Relaxed structures from a DFT study of these cases:
- bis(ethylcyclopentadienyl)ruthenium adsorbed on a full inhibitor layer of aniline (bound by aniline → C6H6N* + ½ H2; 4.0 per nm²) on Ru(0001), with a quarter layer of O in hcp hollows (2×2)
- the reaction Ru(EtCp)2 → C14H17Ru* + H* (by C-H scission, on the surface's metal atoms; Ru(EtCp)2 = bis(ethylcyclopentadienyl)ruthenium) at a full inhibitor layer of aniline (bound by aniline → C6H6N* + ½ H2; 4.0 per nm²) on Ru(0001), with a quarter layer of O in hcp hollows (2×2)
- the reaction Ru(EtCp)2 → C14H17Ru* + H* (by C-H scission, with the H going to the surface's O; Ru(EtCp)2 = bis(ethylcyclopentadienyl)ruthenium) at a full inhibitor layer of aniline (bound by aniline → C6H6N* + ½ H2; 4.0 per nm²) on Ru(0001), with a quarter layer of O in hcp hollows (2×2)
- the reaction [C6H6N]H* + Ru(EtCp)2 → [C6H6N]Ru(EtCp)* + EtCpH (Ru(EtCp)2 = bis(ethylcyclopentadienyl)ruthenium) at a full inhibitor layer of aniline (bound by aniline → C6H6N* + ½ H2; 4.0 per nm²) on Ru(0001), with a quarter layer of O in hcp hollows (2×2)
- bis(ethylcyclopentadienyl)ruthenium adsorbed on a full inhibitor layer of aniline (bound by aniline → C6H6N* + ½ H2; 4.0 per nm²), less one molecule per cell, on Ru(0001), with a quarter layer of O in hcp hollows (2×2)
- the reaction Ru(EtCp)2 → C14H17Ru* + H* (by C-H scission, on the surface's metal atoms; Ru(EtCp)2 = bis(ethylcyclopentadienyl)ruthenium) at a full inhibitor layer of aniline (bound by aniline → C6H6N* + ½ H2; 4.0 per nm²), less one molecule per cell, on Ru(0001), with a quarter layer of O in hcp hollows (2×2)
- the reaction Ru(EtCp)2 → C14H17Ru* + H* (by C-H scission, with the H going to the surface's O; Ru(EtCp)2 = bis(ethylcyclopentadienyl)ruthenium) at a full inhibitor layer of aniline (bound by aniline → C6H6N* + ½ H2; 4.0 per nm²), less one molecule per cell, on Ru(0001), with a quarter layer of O in hcp hollows (2×2)
- the reaction [C6H6N]H* + Ru(EtCp)2 → [C6H6N]Ru(EtCp)* + EtCpH (Ru(EtCp)2 = bis(ethylcyclopentadienyl)ruthenium) at a full inhibitor layer of aniline (bound by aniline → C6H6N* + ½ H2; 4.0 per nm²), less one molecule per cell, on Ru(0001), with a quarter layer of O in hcp hollows (2×2)

They can include metastable forms and reference structures, such as a clean host or a free molecule. Learned potentials proposed many of the starting structures, and made any amorphous part.

A slab (C56H60N7O7Ru113), relaxed in r2SCAN+rVV10 with the first 56 atoms held:
243
Lattice="14.2712 0 0 -7.1356 12.3592 0 0 0 32.5" pbc="T T F"
Ru 4.077 0.589 6
Ru 11.213 0.589 6
Ru -0.51 1.471 6
Ru 6.626 1.471 6
Ru 2.039 2.354 6
Ru 9.174 2.354 6
Ru 4.587 3.237 6
Ru 11.723 3.237 6
Ru 0 4.12 6
Ru 7.136 4.12 6
Ru 2.548 5.003 6
Ru 9.684 5.003 6
Ru -2.039 5.885 6
Ru 5.097 5.885 6
Ru 0.51 6.768 6
Ru 7.645 6.768 6
Ru -4.078 7.651 6
Ru 3.058 7.651 6
Ru -1.529 8.534 6
Ru 5.607 8.534 6
Ru 1.019 9.417 6
Ru 8.155 9.417 6
Ru -3.568 10.299 6
Ru 3.568 10.299 6
Ru -1.019 11.182 6
Ru 6.116 11.182 6
Ru -5.606 12.065 6
Ru 1.529 12.065 6
Ru 5.606 0.294 8.126
Ru 12.742 0.294 8.126
Ru 1.019 1.177 8.126
Ru 8.155 1.177 8.126
Ru 3.568 2.06 8.126
Ru 10.703 2.06 8.126
Ru -1.019 2.943 8.126
Ru 6.116 2.943 8.126
Ru 1.529 3.826 8.126
Ru 8.665 3.826 8.126
Ru 4.078 4.708 8.126
Ru 11.213 4.708 8.126
Ru -0.51 5.591 8.126
Ru 6.626 5.591 8.126
Ru 2.039 6.474 8.126
Ru 9.174 6.474 8.126
Ru -2.549 7.357 8.126
Ru 4.587 7.357 8.126
Ru 0 8.239 8.126
Ru 7.136 8.239 8.126
Ru -4.587 9.122 8.126
Ru 2.548 9.122 8.126
Ru -2.039 10.005 8.126
Ru 5.097 10.005 8.126
Ru 0.51 10.888 8.126
Ru 7.645 10.888 8.126
Ru -4.077 11.771 8.126
Ru 3.058 11.771 8.126
Ru 4.084 0.587 10.212
Ru 9.181 2.35 10.235
Ru 0.011 4.12 10.224
Ru 9.661 4.986 10.239
Ru -2.034 5.911 10.241
Ru 5.097 5.888 10.223
Ru 7.621 6.756 10.24
Ru -4.064 7.649 10.218
Ru 1.011 9.418 10.221
Ru 8.167 9.431 10.25
Ru -3.582 10.276 10.25
Ru 6.122 11.183 10.228
Ru -5.616 12.045 10.237
Ru 11.202 0.592 10.262
Ru 6.633 1.447 10.266
Ru -0.526 1.495 10.261
Ru 2.047 2.364 10.283
Ru 4.564 3.215 10.254
Ru 11.727 3.202 10.272
Ru 7.154 4.148 10.259
Ru 2.54 4.975 10.254
Ru 0.509 6.799 10.254
Ru 3.065 7.667 10.282
Ru -1.52 8.5 10.275
Ru 5.574 8.546 10.264
Ru 3.571 10.288 10.274
Ru -1.001 11.207 10.264
Ru 1.528 12.063 10.284
Ru -0.504 5.588 12.24
Ru 9.171 6.495 12.237
Ru 12.724 0.207 12.269
Ru 5.705 0.278 12.344
Ru 1 1.119 12.31
Ru 8.087 1.12 12.346
Ru 6.118 2.939 12.292
Ru 4.08 4.727 12.254
Ru 11.218 4.736 12.281
Ru 2.049 6.417 12.347
Ru 7.134 8.262 12.262
Ru -2.023 10.028 12.299
Ru 7.709 10.818 12.322
Ru 0.47 10.979 12.345
Ru -4.071 11.773 12.255
Ru 10.814 2.049 12.422
Ru 3.535 2.125 12.412
Ru -1.082 2.904 12.387
Ru 1.639 3.782 12.431
Ru 8.625 3.936 12.365
Ru 6.73 5.598 12.417
Ru -2.433 7.339 12.412
Ru 4.557 7.467 12.397
Ru -0.041 8.165 12.394
Ru 2.612 9.108 12.393
Ru -4.63 9.217 12.388
Ru 3.009 11.826 12.391
Ru 5.074 10.02 12.547
O 4.11 0.525 13.533
O 9.133 2.349 13.478
O 5.086 5.892 13.528
O -4.093 7.632 13.502
O 0.985 9.466 13.514
O 0.007 4.185 13.552
N 4 8.864 13.823
H 0.306 1.603 13.97
H 5.45 3.551 13.979
H 10.385 4.494 13.993
H -2.798 9.846 14.02
N 12.081 2.403 14.111
N 2.653 3.006 14.138
N 7.801 4.87 14.108
N -1.215 7.62 14.121
O 5.49 11.437 14.067
N -5.49 10.122 14.151
H 7.486 7.734 14.387
H -5.006 10.969 14.446
H 4.633 11.556 14.504
H 12.461 1.575 14.558
H 3.253 3.678 14.611
H 8.432 5.52 14.572
H 0.874 5.756 14.572
H -0.994 6.739 14.579
C 2.527 11.895 14.599
C 6.206 3.154 14.712
N 1.79 6.195 14.655
H 1.431 11.887 14.678
C 1.047 1.282 14.769
C 11.212 4.575 14.751
H 1.639 7.191 14.822
C -1.974 9.83 14.793
H 2.817 10.88 14.873
C 11.957 3.425 15.049
C 7.317 3.946 15.032
C 2.103 2.147 15.092
C -1.34 8.617 15.088
C 3.95 8.814 15.216
H 4.901 1.575 15.301
H 4.434 5.955 15.32
C 8.033 8.068 15.28
C 8.692 9.299 15.284
H -3.724 6.511 15.405
H 1.805 8.943 15.398
H 6.057 8.987 15.421
H 6.875 12.082 15.435
H -2.52 11.777 15.482
H 11.231 0.741 15.589
H 9.643 1.462 15.612
C 5.763 2.163 15.582
C 0.554 0.382 15.717
C 10.17 0.511 15.697
C -3.136 5.635 15.655
C -2.005 10.857 15.734
C 2.385 5.647 15.865
C 2.736 8.758 15.922
C 5.137 8.806 15.951
C 3.754 5.619 16.089
C 7.985 3.713 16.239
C -1.643 3.361 16.275
C 2.629 2.1 16.388
H 7.446 6.329 16.375
C 8.019 7.249 16.397
C -0.766 8.448 16.354
H -1.038 2.49 16.505
H 8.885 4.274 16.472
C -4.93 9.673 16.47
H -4.413 10.622 16.506
H -0.265 7.513 16.589
H 3.43 2.777 16.655
H 0.45 5.207 16.672
C 6.414 1.959 16.784
C 1.517 5.212 16.864
C -2.468 5.561 16.868
C 1.09 0.344 16.996
C -1.442 10.674 16.986
C 7.531 2.729 17.101
C 2.898 12.277 17.077
C -1.729 4.417 17.169
C 2.124 1.218 17.328
C 4.242 5.181 17.317
C 2.736 8.492 17.281
C 5.131 8.552 17.311
C -0.831 9.461 17.296
H 6.059 1.206 17.476
H 5.315 5.162 17.477
H 5.014 11.734 17.542
H 0.709 12.277 17.474
H -2.538 6.379 17.574
C 8.701 7.617 17.553
C -4.913 8.841 17.58
H -1.502 11.456 17.733
H -6.434 12.002 17.725
H 1.791 8.414 17.804
H 6.073 8.51 17.846
C 3.972 11.708 17.832
C 1.697 12.001 17.801
H 8.089 2.511 18
C 3.929 8.336 17.975
H -1.211 4.35 18.119
C 2.006 4.796 18.094
H 2.542 1.217 18.329
C 3.377 4.786 18.329
H -0.393 9.311 18.276
H 8.701 6.965 18.418
H -4.377 9.158 18.468
H 10.773 3.6 18.628
H -1.011 2.151 18.689
H 1.315 4.466 18.861
H 3.918 8.094 19.03
C 3.438 11.059 18.987
C 2.019 11.235 18.963
Ru 10.148 0.779 19.18
H 3.766 4.46 19.287
C 10.621 2.902 19.436
H 4.001 10.521 19.733
H 1.319 10.856 19.694
C -1.165 2.094 19.769
H 8.433 3.118 19.877
H 6.261 12.315 19.922
H 0.62 0.899 20.029
C 11.636 2.098 20.061
C 9.376 2.637 20.083
H -0.715 3.002 20.195
C -0.433 0.875 20.315
C 10.991 1.342 21.094
C 9.602 1.665 21.1
H -0.48 0.833 21.404
H 11.471 0.627 21.744
H 8.857 1.251 21.762

A slab (C56H60N7O7Ru113), relaxed in r2SCAN+rVV10 with the first 56 atoms held:
243
Lattice="14.2712 0 0 -7.1356 12.3592 0 0 0 32.5" pbc="T T F"
Ru 4.077 0.589 6
Ru 11.213 0.589 6
Ru -0.51 1.471 6
Ru 6.626 1.471 6
Ru 2.039 2.354 6
Ru 9.174 2.354 6
Ru 4.587 3.237 6
Ru 11.723 3.237 6
Ru 0 4.12 6
Ru 7.136 4.12 6
Ru 2.548 5.003 6
Ru 9.684 5.003 6
Ru -2.039 5.885 6
Ru 5.097 5.885 6
Ru 0.51 6.768 6
Ru 7.645 6.768 6
Ru -4.078 7.651 6
Ru 3.058 7.651 6
Ru -1.529 8.534 6
Ru 5.607 8.534 6
Ru 1.019 9.417 6
Ru 8.155 9.417 6
Ru -3.568 10.299 6
Ru 3.568 10.299 6
Ru -1.019 11.182 6
Ru 6.116 11.182 6
Ru -5.606 12.065 6
Ru 1.529 12.065 6
Ru 5.606 0.294 8.126
Ru 12.742 0.294 8.126
Ru 1.019 1.177 8.126
Ru 8.155 1.177 8.126
Ru 3.568 2.06 8.126
Ru 10.703 2.06 8.126
Ru -1.019 2.943 8.126
Ru 6.116 2.943 8.126
Ru 1.529 3.826 8.126
Ru 8.665 3.826 8.126
Ru 4.078 4.708 8.126
Ru 11.213 4.708 8.126
Ru -0.51 5.591 8.126
Ru 6.626 5.591 8.126
Ru 2.039 6.474 8.126
Ru 9.174 6.474 8.126
Ru -2.549 7.357 8.126
Ru 4.587 7.357 8.126
Ru 0 8.239 8.126
Ru 7.136 8.239 8.126
Ru -4.587 9.122 8.126
Ru 2.548 9.122 8.126
Ru -2.039 10.005 8.126
Ru 5.097 10.005 8.126
Ru 0.51 10.888 8.126
Ru 7.645 10.888 8.126
Ru -4.077 11.771 8.126
Ru 3.058 11.771 8.126
Ru 4.085 0.587 10.212
Ru 9.181 2.351 10.235
Ru 0.011 4.12 10.224
Ru 9.661 4.986 10.24
Ru -2.035 5.91 10.241
Ru 5.098 5.888 10.223
Ru 7.62 6.756 10.24
Ru -4.064 7.649 10.218
Ru 1.011 9.417 10.221
Ru 8.167 9.431 10.25
Ru -3.583 10.277 10.249
Ru 6.122 11.184 10.228
Ru -5.615 12.045 10.237
Ru 11.204 0.593 10.26
Ru 6.633 1.447 10.265
Ru -0.526 1.495 10.262
Ru 2.048 2.364 10.284
Ru 4.564 3.215 10.254
Ru 11.728 3.203 10.273
Ru 7.155 4.148 10.261
Ru 2.541 4.974 10.255
Ru 0.509 6.798 10.253
Ru 3.066 7.666 10.281
Ru -1.52 8.5 10.274
Ru 5.574 8.545 10.264
Ru 3.572 10.286 10.272
Ru -1.002 11.207 10.263
Ru 1.527 12.063 10.282
Ru -0.504 5.588 12.241
Ru 9.17 6.495 12.237
Ru 12.721 0.207 12.271
Ru 5.705 0.279 12.344
Ru 1.001 1.119 12.313
Ru 8.087 1.12 12.345
Ru 6.12 2.938 12.293
Ru 4.081 4.726 12.255
Ru 11.217 4.735 12.282
Ru 2.049 6.416 12.346
Ru 7.134 8.263 12.262
Ru -2.023 10.028 12.299
Ru 7.71 10.819 12.321
Ru 0.47 10.979 12.344
Ru -4.069 11.776 12.255
Ru 10.815 2.048 12.424
Ru 3.535 2.126 12.414
Ru -1.082 2.904 12.39
Ru 1.64 3.783 12.432
Ru 8.624 3.937 12.367
Ru 6.73 5.597 12.419
Ru -2.434 7.339 12.412
Ru 4.557 7.465 12.397
Ru -0.042 8.163 12.392
Ru 2.613 9.106 12.39
Ru -4.63 9.219 12.386
Ru 3.007 11.822 12.379
Ru 5.074 10.018 12.548
O 4.112 0.53 13.535
O 9.132 2.349 13.476
O 5.086 5.891 13.53
O -4.095 7.635 13.501
O 0.985 9.461 13.51
O 0.007 4.187 13.552
N 3.999 8.86 13.823
H 0.304 1.605 13.961
H 5.46 3.517 13.98
H 10.378 4.482 13.99
H -2.804 9.841 14.015
N 12.084 2.408 14.119
N 2.652 3.007 14.14
N 7.802 4.867 14.114
N -1.217 7.62 14.121
N -5.481 10.138 14.147
O 5.482 11.434 14.068
H 7.513 7.746 14.397
H -4.998 10.988 14.436
H 4.627 11.552 14.508
H 12.471 1.584 14.568
H 3.251 3.68 14.614
H 8.432 5.522 14.572
H 0.871 5.773 14.572
H -0.999 6.741 14.584
C 2.496 11.879 14.563
C 6.212 3.15 14.736
C 11.205 4.577 14.746
N 1.791 6.205 14.652
H 1.4 11.853 14.652
C 1.046 1.282 14.762
H 1.649 7.203 14.816
C -1.967 9.838 14.774
H 2.802 10.869 14.84
C 2.095 2.153 15.094
C 11.957 3.434 15.054
C 7.309 3.962 15.052
C -1.335 8.625 15.081
C 3.949 8.808 15.216
H 4.434 5.943 15.317
C 8.053 8.089 15.289
C 8.707 9.322 15.287
H 4.905 1.586 15.355
H -3.742 6.515 15.381
H 6.058 8.944 15.417
H 1.805 8.959 15.402
H -2.498 11.795 15.443
H 6.868 12.085 15.424
H 11.188 0.749 15.531
H 9.593 1.45 15.57
C 5.755 2.192 15.634
C -3.148 5.646 15.639
C 0.542 0.388 15.711
C 10.132 0.505 15.65
C -1.984 10.877 15.702
C 2.382 5.657 15.864
C 2.735 8.766 15.924
C 5.137 8.78 15.95
C 3.751 5.618 16.088
C -1.642 3.385 16.281
C 7.947 3.78 16.285
C -0.75 8.471 16.344
C 2.604 2.116 16.396
H 7.471 6.358 16.397
C 8.043 7.278 16.412
H -1.038 2.516 16.526
H 8.835 4.361 16.516
C -4.914 9.707 16.468
H -4.4 10.659 16.497
H -0.251 7.538 16.587
H 3.399 2.798 16.669
H 0.444 5.242 16.674
C -2.473 5.591 16.848
C 6.367 2.049 16.867
C 1.511 5.237 16.866
C -1.404 10.711 16.949
C 1.062 0.36 16.997
C 2.875 12.276 17.028
C 7.468 2.843 17.185
C -1.729 4.454 17.159
C 2.087 1.241 17.337
C 4.235 5.185 17.319
C 2.734 8.5 17.284
C 5.129 8.526 17.31
C -0.798 9.499 17.27
H 4.974 11.617 17.415
H 7.845 0.056 17.512
H 5.308 5.158 17.479
H -2.542 6.417 17.545
H 5.989 1.331 17.584
C 8.724 7.656 17.565
C -4.892 8.882 17.583
H -1.446 11.507 17.681
H -6.47 12.024 17.727
H 1.789 8.433 17.809
H 6.072 8.471 17.842
C 3.947 11.663 17.751
C 1.692 12.084 17.803
C 3.926 8.33 17.976
H 7.985 2.69 18.122
H -1.207 4.407 18.108
C 1.997 4.826 18.099
H -0.348 9.363 18.247
H 2.489 1.249 18.345
C 3.367 4.805 18.334
H 10.325 3.714 18.404
H 8.729 7.009 18.435
H -4.356 9.206 18.468
H 1.303 4.511 18.871
C 3.427 11.082 18.946
H 12.65 2.488 19.008
H 3.914 8.09 19.032
C 2.022 11.339 18.977
Ru 10.262 0.838 19.067
C 10.483 3.02 19.214
H 3.754 4.483 19.294
C 11.72 2.383 19.542
H 3.988 10.53 19.683
H 1.334 11.021 19.746
H 6.133 11.966 19.726
H -0.049 1.054 20.039
C 9.508 2.584 20.162
H 8.48 2.906 20.219
C 13.679 0.237 20.517
C 11.522 1.555 20.691
C 10.147 1.682 21.066
H 7.264 12.011 21.091
C 12.563 0.76 21.414
H 9.68 1.186 21.905
H 4.938 12.284 21.924
H 12.998 1.386 22.204

A slab (C42H42N7O7Ru112), relaxed in r2SCAN+rVV10 with the first 56 atoms held:
210
Lattice="14.2712 0 0 -7.1356 12.3592 0 0 0 27.5" pbc="T T F"
Ru 4.077 0.589 6
Ru 11.213 0.589 6
Ru -0.51 1.471 6
Ru 6.626 1.471 6
Ru 2.039 2.354 6
Ru 9.174 2.354 6
Ru 4.587 3.237 6
Ru 11.723 3.237 6
Ru 0 4.12 6
Ru 7.136 4.12 6
Ru 2.548 5.003 6
Ru 9.684 5.003 6
Ru -2.039 5.885 6
Ru 5.097 5.885 6
Ru 0.51 6.768 6
Ru 7.645 6.768 6
Ru -4.078 7.651 6
Ru 3.058 7.651 6
Ru -1.529 8.534 6
Ru 5.607 8.534 6
Ru 1.019 9.417 6
Ru 8.155 9.417 6
Ru -3.568 10.299 6
Ru 3.568 10.299 6
Ru -1.019 11.182 6
Ru 6.116 11.182 6
Ru -5.606 12.065 6
Ru 1.529 12.065 6
Ru 5.606 0.294 8.126
Ru 12.742 0.294 8.126
Ru 1.019 1.177 8.126
Ru 8.155 1.177 8.126
Ru 3.568 2.06 8.126
Ru 10.703 2.06 8.126
Ru -1.019 2.943 8.126
Ru 6.116 2.943 8.126
Ru 1.529 3.826 8.126
Ru 8.665 3.826 8.126
Ru 4.078 4.708 8.126
Ru 11.213 4.708 8.126
Ru -0.51 5.591 8.126
Ru 6.626 5.591 8.126
Ru 2.039 6.474 8.126
Ru 9.174 6.474 8.126
Ru -2.549 7.357 8.126
Ru 4.587 7.357 8.126
Ru 0 8.239 8.126
Ru 7.136 8.239 8.126
Ru -4.587 9.122 8.126
Ru 2.548 9.122 8.126
Ru -2.039 10.005 8.126
Ru 5.097 10.005 8.126
Ru 0.51 10.888 8.126
Ru 7.645 10.888 8.126
Ru -4.077 11.771 8.126
Ru 3.058 11.771 8.126
Ru 4.09 0.584 10.218
Ru 11.206 0.605 10.223
Ru -0.506 1.503 10.237
Ru 9.175 2.348 10.229
Ru 0.009 4.122 10.236
Ru 9.659 4.986 10.245
Ru -2.03 5.912 10.246
Ru 5.094 5.893 10.245
Ru 0.504 6.792 10.25
Ru -4.071 7.643 10.229
Ru 1.014 9.414 10.227
Ru 6.136 11.18 10.219
Ru -5.609 12.05 10.242
Ru 6.64 1.439 10.265
Ru 2.052 2.368 10.286
Ru 4.569 3.218 10.261
Ru 11.735 3.201 10.268
Ru 7.154 4.148 10.272
Ru 2.544 4.968 10.259
Ru 7.62 6.747 10.257
Ru 3.077 7.668 10.283
Ru -1.523 8.498 10.274
Ru 5.583 8.537 10.257
Ru 8.162 9.435 10.26
Ru -3.582 10.276 10.255
Ru 3.569 10.277 10.255
Ru -0.991 11.204 10.267
Ru 1.512 12.063 10.257
Ru 12.712 0.221 12.237
Ru 5.722 0.267 12.348
Ru 0.976 1.118 12.304
Ru 8.117 1.095 12.347
Ru 6.132 2.918 12.299
Ru 4.075 4.713 12.275
Ru 11.23 4.727 12.286
Ru -0.502 5.584 12.259
Ru 2.038 6.431 12.324
Ru 9.164 6.481 12.258
Ru 7.145 8.248 12.308
Ru -2.015 10.028 12.295
Ru 7.722 10.85 12.338
Ru -4.071 11.769 12.262
Ru 3.133 11.796 12.303
Ru 3.542 2.125 12.412
Ru 10.789 2.068 12.394
Ru -1.102 2.877 12.401
Ru 8.629 3.92 12.378
Ru 6.71 5.568 12.446
Ru -2.442 7.338 12.416
Ru 4.558 7.46 12.432
Ru -0.054 8.164 12.388
Ru 2.606 9.104 12.397
Ru -4.631 9.217 12.383
Ru 0.502 10.976 12.354
Ru 1.637 3.782 12.46
Ru 5.017 10.045 12.501
O 4.127 0.52 13.529
O 9.134 2.313 13.493
O -4.1 7.626 13.514
O 0.979 9.456 13.519
O -0.015 4.168 13.55
O 5.048 5.864 13.574
O 4.618 11.652 13.726
N 4.003 8.964 13.875
H 0.264 1.731 14
H 10.435 4.546 13.973
H -2.812 9.796 14.008
N 11.987 2.311 14.122
H 5.529 3.331 14.107
N 7.799 4.839 14.123
N -1.216 7.595 14.133
H 6.554 8.521 14.069
N -5.552 10.147 14.117
N 2.659 2.97 14.154
H 12.219 1.42 14.556
H 8.388 5.534 14.579
N 1.98 6.624 14.587
H -1.017 6.698 14.576
H 2.632 7.402 14.602
H -4.991 10.867 14.569
C 0.998 1.291 14.731
H 3.271 3.614 14.653
H 1.051 7.03 14.662
C 6.361 2.996 14.78
C 11.241 4.529 14.769
C 7.392 8.226 14.769
C -2.044 9.773 14.831
C 2.149 2.024 15.048
C 11.835 3.297 15.09
C 7.415 3.876 15.059
C -1.387 8.571 15.119
C 8.384 9.174 15.058
C 3.933 9.351 15.227
H 5.356 1.194 15.319
H 5.965 10.031 15.327
H 6.722 12.155 15.344
H -3.584 6.49 15.442
H 1.805 9.067 15.446
H 6.279 6.539 15.454
H -2.706 11.673 15.546
C 0.502 0.32 15.605
C 6.151 1.877 15.584
C -3.101 5.556 15.711
C 2.246 5.809 15.73
C 7.078 7.229 15.691
H 0.261 4.982 15.848
H 4.284 6.447 15.83
C -2.158 10.771 15.793
C 5.061 9.866 15.889
C 2.729 9.308 15.951
C 2.813 1.738 16.246
C 8.176 3.674 16.217
C 1.234 5.058 16.322
C 3.515 5.849 16.3
C -5.207 9.081 16.279
C 12.312 3.105 16.394
H 8.993 4.35 16.441
C -0.864 8.385 16.406
H 3.703 2.298 16.504
H -4.423 9.794 16.504
C 6.952 1.648 16.691
H 12.763 2.153 16.657
H -0.359 7.454 16.65
C 1.171 0.043 16.787
C 7.766 7.138 16.891
C 7.944 2.57 17.019
C -2.6 5.36 16.992
C 2.329 0.759 17.099
C -1.635 10.578 17.064
C 8.755 8.077 17.183
C 5.016 10.212 17.228
H 6.813 0.757 17.29
C -2.057 4.122 17.332
C 2.691 9.661 17.292
C -1 9.376 17.367
C 1.494 4.381 17.506
C 3.768 5.157 17.477
H -6.337 11.644 17.464
H 7.519 6.358 17.601
H -2.663 6.156 17.724
H 5.912 10.592 17.705
H 1.742 9.618 17.814
H -1.749 11.343 17.823
H 8.571 2.408 17.889
H 4.758 5.2 17.917
H 2.856 0.555 18.024
H 0.708 3.789 17.957
C 3.834 10.09 17.951
C 2.753 4.435 18.094
H 9.293 8.025 18.122
H -1.698 3.951 18.341
H -0.609 9.204 18.364
H 2.946 3.898 19.015
H 3.8 10.359 19
